DFT results

| Crystal | Space group | Functional | Result |
|---|---|---|---|
| Cs$_{2}$CdZnCl$_{6}$ | Fm$\bar{3}$m | r2SCAN+rVV10 | minimum Zn–Cl interatomic distance 2.47 Å; minimum Cd–Cl interatomic distance 2.62 Å; minimum Cs–Cl interatomic distance 3.60 Å |
| Y$_{2}$PtSi$_{2}$ | C2/m | r²SCAN | yttrium 4d occupation number per atom 2.1; E$_{F}$-referenced center of mass of the occupied Y 4d partial DOS -2.55 eV; platinum 5d occupation number per atom 8.9; E$_{F}$-referenced center of mass of the occupied Pt 5d partial DOS -4.07 eV; silicon 3p occupation number per atom 3.0; E$_{F}$-referenced center of mass of the occupied Si 3p partial DOS -3.19 eV |
| Ti3Nb | I4/mmm | r²SCAN | titanium 3d occupation number per atom 2.9; E$_{F}$-referenced center of mass of the occupied Ti 3d partial DOS -1.28 eV; niobium 4d occupation number per atom 4.6; E$_{F}$-referenced center of mass of the occupied Nb 4d partial DOS -1.55 eV |
| Rb$_{3}$K$_{2}$PuO$_{6}$ | C2/m | r²SCAN | magnetization M 0.1 μ_B/atom |